According to r2SCAN+rVV10 with HSE06 band edges, a 3C-Ag(110)/orthorhombic perovskite YScO3(001) stack (remark: this method failed a lab check: a barrier's change between two metals on one substrate) has an electron injection barrier of 3.74 eV and a hole injection barrier of 2.56 eV.
According to r2SCAN+rVV10 with HSE06 band edges, a Ni(001)/HfSiO4(100) stack has an electron injection barrier of 2.79 eV.
At the r2SCAN+rVV10 with HSE06 band edges level, a cubic YP(100)/B1 MgO(100) stack, fit 2 (remark: this method failed a lab check: a barrier's change between two metals on one substrate) shows an electron injection barrier of 3.11 eV and a hole injection barrier of 3.59 eV.
At the r2SCAN+rVV10 with HSE06 band edges level, an orthorhombic ScGe2(021)/hexagonal CaIn2P2(10-10) stack (remark: this method failed a lab check: a barrier's change between two metals on one substrate) shows an electron injection barrier of 1.44 eV and a hole injection barrier of -0.294 eV.